1. reaction of RhF* with H* forming Rh* and HF* on Rh(111): rev-vdW-DF2 (remark: this method missed its lab check; the saddle is only one stage's, and another may be higher; DFT didn't follow the whole path) activation barrier from reactants adsorbed at infinite separation 1.01 eV